Computed values

At the DFT (PBEsol) level, a vanadium dopant on a zinc site (site 2 of 4) in 8H-ZnS [#186] (substituted fraction x = 1/24) (remark: doubtful: the cell isn't fully relaxed) shows a total spin magnetic moment of the cell of 3 Bohr magnetons and a maximum local spin moment of 2.220 Bohr magnetons.
At the DFT (r2SCAN) level, tetragonal ordered Hf₀.₈Zr₀.₂Co (110) [#123] (thickness t = 4.4 Å) shows a theoretical electronic band gap of 0.00 eV.
According to DFT (PBEsol), a (110)-oriented film of ZrPtZnIn (thickness ~9 Å, Sn replacing the outermost In atoms) (remark: doubtful) has an E_vac − EF of 4.23 eV.
At the HISS level, a free-standing 2D crystal of rhombohedral ThOHCl [#166] (2-layer-thick film) shows a theoretical electronic band gap of 6.20 eV.
According to DFT (r2SCAN), tetragonal Y₅PtAu₄ (101) [#123] (thickness t = 10.4 Å) has a mean NN distance of 2.929 Å, a slab thickness d between the centres of the outermost atoms of 9.668 Å and a separation of the closest pair of atoms of 2.761 Å.
According to hybrid DFT (HSE06), rhombohedral ScCuOS [#166] has a theoretical electronic band gap of 2.37 eV.
At the hybrid DFT (HSE06) level, the (0001) surface of Fe4CoGa2 [R-3m] (5.8 Å film) shows a mean density of states in a window of roughly ±0.2 eV centred on EF of 0.249 states/eV per atom, a spin polarization near EF of -8.80 % and a maximum local spin moment of 3.024 Bohr magnetons.
According to PET-OMAD-S (machine-learned potential), a zinc dopant on a gold site (Zn_{Au}) in Heusler ZrAu₂In [#225] (substituted fraction x = 1/16) has a substitutional energy of 0.78 eV.
According to DFT (r2SCAN), the (110) surface of ZrAgAl [I4mm] (10.7 Å film) has an E_vac − EF of 3.99 eV.
According to vdW-DF-cx, monoclinic ScAg₃AsPO₈ [#8] (remark: doubtful: the cell and its end members may not have kept one structure) has an alloy formation enthalpy from the C2/m parent compounds ScAg₃As₂O₈ and ScAg₃P₂O₈ of 3.943 meV/atom.
At the SevenNet-l3i5 (machine-learned potential) level, Fe3Co2Ni3 [P4mm] shows a stiffness matrix element C44 of 176.8 GPa, a Voigt-Reuss-Hill Poisson ratio ν_VRH of 0.271, a vL (polycrystal) of 5.933 km/s, an isotropic aggregate VS of 3.323 km/s and a ΘD (elastic) of 500.3 K.
According to DFT (PBEsol), hexagonal La₂AgSi₃ (112̄0) [#187] (thickness t = 8.4 Å) has a surface energy γ of 1.17 J m⁻².
At the hybrid DFT (HSE06) level, CaAu7 [Fm-3m] shows a mean density of states in a window of roughly ±0.4 eV centred on EF of 0.291 states/eV per atom.
At the SOGGA11 level, a tin dopant on a copper site (Sn_{Cu}) in cubic Pt₇Cu [#225] (25% Sn-doped) (remark: doubtful) shows a mean density of states in a window of roughly ±0.4 eV centred on EF of 1.109 states/eV per atom.
At the PET-OMAD-S+D3(BJ) (machine-learned potential) level, monoclinic Sn₂BiSbSe₅ [#8] shows an atomic volume of 26.5 A^3/atom.
According to mBEEF, a neutral palladium monovacancy (V_{Pd}) (site 2 of 2) in monoclinic Pd₃AuTe₈ [#12] (36-atom supercell, referenced to the pure elements) (remark: doubtful: it includes the strain energy of another functional's geometry) has a defect formation enthalpy ΔHf of 1.74 eV.
At the rev-vdW-DF2 level, GaS [C2/m] shows a harmonic average of the effective mass of holes over crystal directions of 0.610 m_e.
According to BEEF-vdW, a neutral Sr vacancy (15-fold site) in Sr3Ga3Al2 [P21/m] (32-atom cell) has a mean density of states in a window of roughly ±0.4 eV centred on EF of 0.437 states/eV per atom.
At the DFT (PBEsol) level, cubic Cr₂Al₃ (001) [#213] (thickness t = 6.5 Å) (remark: doubtful) shows a surface energy γ of 2.00 J m⁻².
According to DFT (r2SCAN), the (0001) surface of Fe4Co3 [R-3m] (17.0 Å film) has an E_vac − EF of 3.98 eV.
According to PBEsol+D3(BJ), an antimony dopant on a magnesium site (Sb_{Mg}) in trigonal Ca₂MgS₃ [#164] (substituted fraction x = 1/4) (remark: doubtful: it includes the strain energy of another functional's geometry) has a substitutional energy of 4.24 eV.
At the rev-vdW-DF2 level, a free-standing 2D crystal of rhombohedral ZrSeHI [#160] (1-layer) (remark: doubtful) shows an electron affinity of 2.90 eV.
According to r2SCAN+SOC, monoclinic Y₄CTe₂ (001) [#12] (thickness t = 14.6 Å) has a mean density of states in a window of roughly ±0.2 eV centred on EF of 0.580 states/eV per atom.
At the BEEF-vdW level, cubic ordered Ca₃Si₀.₅Ge₀.₅O [#225] shows a formation enthalpy of -1.55 eV atom⁻¹.
At the HISS level, tetragonal ZrAg₅ (110) [#123] (thickness t = 4.1 Å) shows a theoretical electronic band gap of 0.00 eV.
At the SevenNet-0 (machine-learned potential) level, a substitutional platinum dopant (Pt_{Pd}) in Pd (substituted fraction x = 1/27) shows a substitutional energy of -0.07 eV.
According to DFT (r2SCAN), a free-standing 2D crystal of GeTe (remark: doubtful) has an ionisation energy of 5.60 eV.
At the DFT (r2SCAN) level, orthorhombic Zr₂VCN₂ (010) [#44] (thickness t = 9.0 Å) shows a theoretical electronic band gap of 0.00 eV.
According to PET-OMat-S (machine-learned potential), trigonal Ni₂ZnAl₂ [#164] has a Voigt–Reuss–Hill shear modulus of 59.16 GPa, an isotropic Young's modulus in the Voigt–Reuss–Hill (VRH) scheme of 153.4 GPa, a stiffness matrix element C11 of 193.7 GPa, a stiffness matrix element C12 of 99.46 GPa, a stiffness matrix element C13 of 72.25 GPa and a stiffness matrix element C33 of 257.6 GPa.
According to vdW-DF-cx, a neutral arsenic monovacancy (V_{As}) (site 5 of 7) in rhombohedral InGa₅AlAs₇ [#160] (42-atom supercell, referenced to the pure elements) (remark: doubtful: it includes the strain energy of another functional's geometry) has a defect formation enthalpy ΔHf of 1.36 eV.
At the hybrid DFT (HSE06) level, a calcium dopant on a magnesium site (Ca_{Mg}) (14-fold site) in tetragonal Mg₃Ag₄Al [#139] (substituted fraction x = 1/15) shows a mean density of states in a window of roughly ±0.4 eV centred on EF of 0.220 states/eV per atom.
According to DFT (r2SCAN), a neutral carbon monovacancy (V_{C}) (site 2 of 3) in orthorhombic SiC [#44] (simulation box of 30 atoms) has an average outward relaxation of the first-neighbor shell around the defect of -0.277 Å and a maximum atomic displacement in the host lattice of 0.903 Å.